| Compound | Symmetry | Case | Functional | Result |
|---|---|---|---|---|
| Zr3B4 | Immm | - | r2SCAN, harmonic | maximum phonon wavenumber at the r2SCAN level 696 cm^-1; lowest cell-doubling phonon frequency (r2SCAN, negative if imaginary) 108 cm^-1; upper-to-lower edge frequency ratio of the lowest phonon band gap (r2SCAN, 1 if no gap) 1.49; volumetric heat capacity at 298 K in the harmonic approximation (r2SCAN) 2.472 MJ/(m³·K) |
| cubic BaNbO3 | - | - | r2SCAN meta-GGA | r2SCAN electron-phonon resistivity at 300 K in the lowest-resistivity direction, including any SOC correction 9.94 micro-ohm cm |
| ZnBeTe2 | I-42d | temperature: 600, bands: hse06, carriers: electrons, doping: 19 | phonons at Γ and the response to a field (r2SCAN+rVV10) | static dielectric constant used in AMSET 9.4; effective energy of the polar optical phonons 31 meV |
| La7Ir5 | C2/m | - | r2SCAN meta-GGA | volume per atom 28.0 Å³/atom |